Computed values

Crystal  Space group  Case  Functional  Remark  γ_surf [J/m²]
Ti2CuH2(100) surface  I4/mmm, #139  6.2 Å film  hybrid DFT (HSE06)  doubtful: it includes the strain energy of another functional's geometry  1.80
IrAsTe(001) surface  P21/c, #14  6.2 Å film  PET-OMAD-S (machine-learned potential)  -  0.83
MgZr4Cu(101) surface  P4/mmm, #123  12.1 Å film  HISS  doubtful: it includes the strain energy of another functional's geometry  1.91
Cs2CaI4  I4/mmm  (100) surface, 12.1 Å film  DFT (r2SCAN)  -  0.12
ZrNb2Mo2(001) surface  Cmcm, #63  9.3 Å film  r2SCAN+rVV10  -  2.54
Cd2HgTe3  Cc  (010) surface, 13.8 Å film  SevenNet-0 (machine-learned potential)  -  0.12
La3Ga2Ge4(001) surface  C2/m, #12  8.5 Å film  DFT (r2SCAN)  -  0.63
Ca2CdAs2  Cmc21  (010) surface, 16.2 Å film  r2SCAN+SOC  doubtful: it includes the strain energy of another functional's geometry  0.82
Pt2Ni3B2(110) surface  C2/m, #12  8.4 Å film  hybrid DFT (HSE06)  doubtful: it includes the strain energy of another functional's geometry  2.57
GaNbO4(110) surface  Pnc2, #30  8.5 Å film  DFT (r2SCAN)  -  1.33
CaPSe3(100) surface  P21/c, #14  11.3 Å film  PET-OMAD-S (machine-learned potential)  -  0.23
Ag2Al(100) surface  P4/nmm, #129  4.3 Å film  EAM (force field)  -  1.13
PbSnSe2(100) surface  P4/nmm, #129  4.4 Å film  DFT (r2SCAN)  -  0.18
Ti2V3Si4(010) surface  P21/c, #14  9.6 Å film  DFT (LDA)  doubtful: it includes the strain energy of another functional's geometry  2.92
Sc5AsSe5(100) surface  C2/m, #12  17.1 Å film  N12  doubtful: it includes the strain energy of another functional's geometry  1.19
Sc2Zr2N3  C2/m  (001) surface, 16.3 Å film  SOGGA  doubtful: it includes the strain energy of another functional's geometry  2.21